Computed values

r2SCAN meta-GGA run on sodium zirconium selenide (Na₂ZrSe₃) in C2/m, neutral Na vacancy (VNa), Wyckoff 2a, (x, y, z) = (0, 0, 0), Na-rich chemical potentials finished: E_f (unrelaxed) = 3.26 eV
r2SCAN meta-GGA run on D019 YAl₃, neutral Y vacancy (VY), μ_Y at the Y-rich limit finished: E_f (unrelaxed) = 3.89 eV
r2SCAN meta-GGA run on potassium scandium fluoride (KSc₂F₇) in Cmmm, neutral F vacancy (VF), site 8q at 0.19 0.14 0.5, F-rich finished: E_f (unrelaxed) = 6.93 eV
r2SCAN meta-GGA run on CuAu-ordered CuInS2 in P-4m2, neutral In vacancy, In-rich finished: E_f (unrelaxed) = 3.63 eV
r2SCAN meta-GGA run on copper zinc oxide (Cu₂ZnO₄) in Fd-3m, neutral O vacancy (VO), μ_O at the O-rich limit finished: E_f (unrelaxed) = 2.14 eV, change in net magnetic moment = -2 μB
r2SCAN meta-GGA run on Gd5Ru2O12 in C2/m, neutral O vacancy, site 4i at 0.0 0 0.69, O-rich finished: E_f (unrelaxed) = 4.04 eV, change in net magnetic moment = 0.0 μB
r2SCAN meta-GGA run on Eu₄AmO(BO₃)₃ in Cm, neutral Am vacancy (VAm), μ_Am at the Am-rich limit finished: E_f (unrelaxed) = 5.28 eV
r2SCAN meta-GGA run on Y₂RuAu intermetallic in P4/mmm, neutral Y vacancy (VY), μ_Y at the Y-rich limit finished: E_f (unrelaxed) = 3.67 eV, change in net magnetic moment = 0.0 μB
r2SCAN meta-GGA run on hafnium boride (HfB₁₂) in Fm-3m, neutral Hf vacancy (VHf), μ_Hf at the Hf-rich limit finished: E_f (unrelaxed) = 4.49 eV
r2SCAN meta-GGA run on tantalum manganese boride (TaMn₂B₄) in Immm, neutral Ta vacancy (VTa), μ_Ta at the Ta-rich limit finished: E_f (unrelaxed) = 3.47 eV, change in net magnetic moment = 0.5 μB
r2SCAN+rVV10 run on barium bismuth indium sulfide (Ba₂BiInS₅) in Cmc2₁, neutral Bi vacancy (VBi), μ_Bi at the Bi-rich limit finished: E_f (unrelaxed) = 5.32 eV, change in net magnetic moment = 1 μB
r2SCAN meta-GGA run on AgS₂O₆F₂ in P2₁/c, neutral F vacancy (VF), 4e site (0.11, 0.08, 0.44), under F-rich conditions finished: E_f (unrelaxed) = 3.91 eV, change in net magnetic moment = -1 μB
r2SCAN+rVV10 run on BaHI in P4/nmm, neutral H vacancy (VH), μ_H at the H-rich limit finished: E_f (unrelaxed) = 1.25 eV, change in net magnetic moment = 1 μB
r2SCAN meta-GGA run on Ag₄CdGe₂S₇ in Cc, neutral Ag vacancy (VAg), Wyckoff 4a, (x, y, z) = (0.22, 0.31, 0.07), Ag-rich chemical potentials finished: E_f (unrelaxed) = 1.21 eV
r2SCAN meta-GGA run on tantalum sulfide (Ta₃S₅) in P1, neutral S vacancy (VS), Wyckoff 1a, (x, y, z) = (0.9, 0.55, 0.3), S-rich chemical potentials finished: E_f (unrelaxed) = 3.44 eV, change in net magnetic moment = 0.0 μB
r2SCAN meta-GGA run on scandium zirconium nitride (ScZr₄N₅) in I4/m, neutral Sc vacancy (VSc), μ_Sc at the Sc-rich limit finished: E_f (unrelaxed) = 4.21 eV, change in net magnetic moment = 0.0 μB